Simulation summary

HISS+SOC predicts that Ca2LaBiO6 (11-20) (No. 148) (6.0 Å thick film) has an ionisation energy of 7.2 eV.

PBEsol+DMFT gives D03 Fe3Ga a max. long-lived d moment (PM state) of 2.352 Bohr magnetons and a highest instantaneous on-site magnetic moment of the d electrons of 2.631 Bohr magnetons.

MS-B86bl predicts that LiFeSn2O6 (No. 146) has an enthalpy of formation of -1.5 eV/atom.

PET-OMat-S (machine-learned potential) predicts that TaPd5Al4 (No. 123) has a Voigt–Reuss–Hill shear modulus of 45.27 GPa, an aggregate Young's modulus Y (VRH) of 123.9 GPa, an elastic tensor component C11 of 188.7 GPa, an elastic tensor component C12 of 128.6 GPa, an elastic tensor component C13 of 151.2 GPa and an elastic tensor component C33 of 180.3 GPa.

HSE06 gives the (11-20) surface of Co2Ni7 (P-31m) (8.5 Å film) (remark: doubtful: the run may have ended in a false, metastable or unconverged electronic or spin state) a vacuum work function of 4.1 eV.

HISS gives the (010) surface of GeSi3C3Sn (Amm2) (6.9 Å film) a vacuum work function of 4.9 eV.

PBEsol gives a neutral Sn-on-Ni antisite in Y12Ni6Sn (Im-3) (38-atom cell) a density of states N(E) averaged over approximately E_F ± 0.4 eV of 0.828 states/eV per atom.

HSE06 gives the (11-20) surface of Ta2V2CN3 (P3m1) (6.2 Å film) a vacuum work function of 4.1 eV.